r²SCAN+U, at the excited state's structure predicts that strontium chlorapatite (Sr5(PO4)3Cl) has an E_CBM − E(Eu²⁺ 5d) of 0.89 eV.